Computed values

Within HSE06, rhombohedral LaBi₃Te₆ in R3m is found to have an atomic volume of 37.1 Å³/atom.